[r2SCAN with independent particles and G0W0's gap, at long wavelengths] zinc-blende GeSi: zero-frequency birefringence at the independent-particle level = 0.000, index of refraction n(λ → ∞) at the independent-particle level = 3.44
[r2SCAN+DMFT at 600 K with no U on the anions and a fixed double counting] CoFeN2 (P-4m2, #115), double counting: fixed, bands: r2scan, kelvin: 600, wavelength: 5000: paramagnetic gap from the DMFT optics calculation = 0.0 eV, DMFT reflectance at 5000 nm = 91 %, absorption coefficient at a wavelength of 5000 nm from dynamical mean-field theory = 40.7 per μm, DMFT optical spectral weight below 0.5 eV relative to band theory = 90 %, flat-surface solar absorptivity calculated by DMFT = 30 %, visible light transmittance of a 10 nm metal film (DMFT) = 22 %
[Boltzmann transport at a constant relaxation time (r2SCAN's bands fitted to HSE06's, with spin-orbit coupling)] antiperovskite Ba3SnO: n-type Seebeck coefficient S (CRTA, n = 10²⁰ cm⁻³, T = 300 K) = -70 μV K⁻¹, hole conductivity effective mass m*c (p = 10²⁰ cm⁻³, T = 300 K) = 0.21 m_e, constant-relaxation-time thermoelectric power for 10²⁰ holes/cm³ at 300 K = 47 μV K⁻¹, ratio of the maximum n-type power factor along the best axis to the worst-axis power factor at the same carrier concentration and 300 K = 1.0, peak σS² along the most favourable axis relative to σS² along the least favourable axis at equal p-type doping (300 K) = 1.0, Fermi surface complexity factor at 300 K for an electron concentration of 10²⁰ cm⁻³ = 2.6
[DFT (r2SCAN)] Ga2PTe (P-3m1, #164): ρ = 4.78 g/cm^3, formation energy with respect to competing phases = 57 meV atom⁻¹, energy of cohesion = 3.26 eV/atom
[r2SCAN+rVV10] Tl2Sn2TeS4(021) surface (C2/c, #15): surface energy γ = 0.35 J m-2
[DFT (r2SCAN)] Ti2Be3Ge (P63/mmc), (10-10) surface: work function Φ = 3.90 eV
[r2SCAN+rVV10] MgAl2SiP4 (P-42m, #111): net magnetization = 0.00 Bohr magnetons per atom
[HSE06+D3] MoP2S2 (P3m1), temperature: 300: phonon thermal conductivity along c at 300 K from Boltzmann transport calculations with the HSE06 hybrid functional = 1.27 W m⁻¹ K⁻¹
[DFT (r2SCAN)] Al5SiAs4 (I-4, #82): ΔR between polarizations at 555 nm = 0 points
[DFT (r2SCAN)] Li3PbBi3Te7 (R3): ρ = 6.65 g/cm^3, formation energy with respect to competing phases = 24 meV atom⁻¹, energy of cohesion = 2.74 eV/atom
[r2SCAN+rVV10] Cs2TlAs3P4 (Pnma), (011) surface: ionization energy = 3.57 eV
[DFT (PBEsol)] TiMoRu2(111) surface (Fm-3m, #225): work function Φ = 4.00 eV
[r2SCAN+rVV10] CuInTeS (I212121, #24): ρ = 5.58 g/cm^3, formation energy with respect to competing phases = 47 meV atom⁻¹, energy of cohesion = 3.53 eV/atom
[DFT (r2SCAN)] Fe3Ge (Fm-3m): E_f = -0.01 eV/atom
[harmonic phonons in HSE06 (with PBEsol+U's Born charges)] Ba4SrFeW2O12 (C2/m, #12), element: Sr: lowest HSE06 optical phonon frequency at Γ (negative if imaginary) = 50 1/cm, maximum HSE06 phonon frequency at Γ (no NAC) = 846 1/cm, HSE06 frequency of the lowest cell-doubling zone-boundary mode (imaginary modes shown as negative) = 39 1/cm, largest imaginary phonon frequency (HSE06, given as negative, 0 if none) = 0 1/cm, maximum phonon frequency (HSE06) = 846 1/cm, average phonon frequency (HSE06) = 290 1/cm
[DFT (r2SCAN)] MgSiAs2(010) surface (Pna21, #33): ionization energy = 5.49 eV